crystal; case; theory; remark; result
freestanding HfO₂ membrane with (001) faces and 6 cation layers, derived from the tetragonal P42/nmc polymorph; indexed in a 3.6 × 3.6 × 5.2 Å basis, double-sided H₂O adsorption, 1 per side per 25 Å² cell; LDA on r2SCAN+rVV10 geometries; "not checked against measurements; the film left that phase as it relaxed, and what it became depends on the search"; "slab energy in excess of the bulk crystal and free H₂O at 0 K, divided by the total area of both surfaces 0.078 J m⁻²; E_rel w.r.t. monoclinic P21/c bulk and H₂O(g) at 0 K 135.2 meV per cation"
a free-standing (001) film of 3 cation layers cut from polar orthorhombic (Pca21) Hf0.5Zr0.5O2; polar axis c, Hf and Zr in alternate planes, 1×2 cell, with 1 × (O²⁻ added on the positive face and O²⁻ taken off on the negative face) per 53 Å² cell, faces named by its polarization as cut; LDA on r2SCAN+rVV10 geometries; "not checked against measurements; the film left that phase as it relaxed, and what it became depends on the search"; "surface excess energy per unit area relative to the parent crystal, averaged over both sides 1.706 J m⁻²; ΔE vs. bulk monoclinic (P21/c) 982.2 meV per cation; E(film with charges on its faces) − E(bare film), per charge pair -4.745 eV; vacuum level (VL) offset of the +P face with respect to the −P face 0.39 eV"
isolated slab with 8 metal-atom layers built from bulk ferroelectric Pca21 ZrO₂ in the (011) orientation; polar direction c, O → 2 Cl exchanges at a density of 1 per 38 Å² per surface, face signs follow the as-cut polarization; r2SCAN on r2SCAN+rVV10 geometries; "not checked against measurements; the film left that phase as it relaxed, and what it became depends on the search"; "surface excess energy per unit area, averaged over the top and bottom surfaces and referenced to the crystal and free HCl and H₂O at 0 K 0.607 J m⁻²; E_form referenced to monoclinic P21/c bulk and free molecular HCl and H₂O at 0 K 229.2 meV per cation; vacuum level (VL) offset of the +P face with respect to the −P face 0.00 eV"